| crystal | symmetry | system | method | remark | result |
|---|---|---|---|---|---|
| (100) ordered Ba1.5Sr0.5Bi surface | Immm, orthorhombic | 10.6 Å film | PBE | - | theoretical band gap 0.2 eV |
| (111) SrH2 surface | Fm-3m, cubic | 13.5 Å film | WC | doubtful: it includes the strain energy of another functional's geometry | surface formation energy 0.3 J/m^2 |